First-principles data

Te_Ge at the perfect screw dislocation in cubic Ge in Fd-3m (Burgers vector 1/2⟨110⟩, line along ⟨110⟩, core structure: glide set, reconstructed with a double period, one defect per 16.1 Å of line) was studied in r²SCAN, where its distance from Te to its nearest atom (in the bulk, charge +2) equals 2.72 Å and its Löwdin charge of Te (in the bulk, charge +2) equals 0.38 e.